Formula; Symmetry; Theory; Result
ScFeCa3Si3O12; No. 206; r2SCAN+U; "Fe 3d orbital occupancy per atom 5.6; centroid of the occupied Fe 3d PDOS (E_VBM = 0) -5.51 eV; Sc 3d orbital occupancy per atom 1.2; centroid of the occupied Sc 3d PDOS (E_VBM = 0) -2.91 eV; Si 3p orbital occupancy per atom 0.9; centroid of the occupied Si 3p PDOS (E_VBM = 0) -3.93 eV"
C7H5ClO3; No. 14; r2SCAN+rVV10; "Cl 3p orbital occupancy per atom 5.1; centroid of the occupied Cl 3p PDOS (E_VBM = 0) -3.30 eV"
CuIrCaGe2; No. 119; DFT (r2SCAN); "Ir 5d orbital occupancy per atom 8.2; occupied Ir 5d band center relative to the Fermi level -3.06 eV; Cu 3d orbital occupancy per atom 9.7; occupied Cu 3d band center relative to the Fermi level -3.56 eV; Ge 4s orbital occupancy per atom 1.5; occupied Ge 4s band center relative to the Fermi level -9.39 eV"
Pt2AgGe4; C2/m; DFT (r2SCAN); "Pt 5d orbital occupancy per atom 8.9; occupied Pt 5d band center relative to the Fermi level -4.37 eV; Ag 4d orbital occupancy per atom 9.8; occupied Ag 4d band center relative to the Fermi level -4.90 eV; Ge 4s orbital occupancy per atom 1.6; occupied Ge 4s band center relative to the Fermi level -8.60 eV"